First-principles data

Ti2PtGa (I4/mmm) by r²SCAN -> magnetic moment per atom 0.0 Bohr magnetons per atom
ordered Mg0.25Hg0.75S (I-42m), temperature: 300 by r2SCAN+rVV10 -> κL,c(300 K) from DFT (r2SCAN) + phonon BTE 0.37 W m-1 K-1
YIrAl (P-62m) by r²SCAN -> volume per atom 19 Å3/atom
SrRh2Ga3 (Cmcm) by r2SCAN with the coupling to phonons -> electronic heat capacity coefficient calculated with r2SCAN, after any correction for spin-orbit interaction 7.41 mJ/(mol K²)
Sr5Mn5O13 (P4/m) by r2SCAN+U (remark: without LO-TO splitting) -> highest optical phonon frequency at Γ 682 cm⁻¹
SrCa2Y6O12 (P-6) by Slack's formula on r2SCAN's elastic constants -> Slack-model lattice thermal conductivity κL at 300 K 7.0 W m-1 K-1
ordered CdSe0.75S0.25 (Pmm2) by r2SCAN+rVV10 -> density 5.42 g/cm³, energy relative to the most stable decomposition products 4 meV/atom, atomization energy per atom 2.80 eV per atom
Fe3Ni2 (P4/mmm) by r2SCAN+rVV10, from the optical spectrum -> Drude plasma frequency 6.74 eV